With rVV10, we obtain for a sheet of SiSe2 in P-4m2 (1 layer) a hole mass (harmonic mean over directions) of 0.536 m_e.